| compound | symmetry | theory | calculated E$_{g}$ [eV] |
|---|---|---|---|
| Hg$_{2}$Mg$_{4}$SeTe$_{5}$ | P3m1 | GW (G0W0@r2SCAN) | 0.80 |